{"compound": "trigonal SrZnO₂", "space_group": "No. 152", "method": "r²SCAN", "formation energy from the elements [eV atom⁻¹]": -2.30}
{"compound": "Cr5Ge3", "space_group": "I4/mcm", "method": "r²SCAN", "formation energy from the elements [eV atom⁻¹]": -0.01}
{"compound": "orthorhombic Cs₂ZrSe₃", "space_group": "No. 63", "method": "r²SCAN+rVV10", "formation energy from the elements [eV atom⁻¹]": -1.64}
{"compound": "Ag2MgGaF7", "space_group": "Imma", "method": "r²SCAN", "formation energy from the elements [eV atom⁻¹]": -2.56}
{"compound": "rhombohedral AgSbSeS", "space_group": "No. 160", "method": "r²SCAN+rVV10", "formation energy from the elements [eV atom⁻¹]": -0.12}
{"compound": "monoclinic La₂SiO₅", "space_group": "No. 15", "method": "r²SCAN", "formation energy from the elements [eV atom⁻¹]": -3.58}
{"compound": "rhombohedral CdGa₄Sb₄Se", "space_group": "No. 160", "method": "r²SCAN+rVV10", "formation energy from the elements [eV atom⁻¹]": -0.30}
{"compound": "tetragonal KInTe₂", "space_group": "No. 140", "method": "r²SCAN+rVV10", "formation energy from the elements [eV atom⁻¹]": -0.88}